Calculations on gas-phase NbF₃Cl₂ fragmenting into NbF₂Cl₂ and atomic fluorine with ωB97M-V//ωB97X-D3(BJ) (remark: not checked against measurements) yield a bond dissociation energy D_0 of 4.77 eV.
Calculations on the etch step (*Ge)3GeH + CF2(g) → (*Ge)2GeH-CF2-*Ge (CF2 inserting into the Ge-Ge back bond) on slab of Ge(111) whose top-layer atoms are each capped with one H (supercell cross-section 1.25 nm²) with HSE06-D3(BJ)//r2SCAN+rVV10 (remark: not checked against measurements) yield a reactant adsorption energy (negative if bound) of -0.13 eV and a reaction energy from separated reactants to product of -0.85 eV.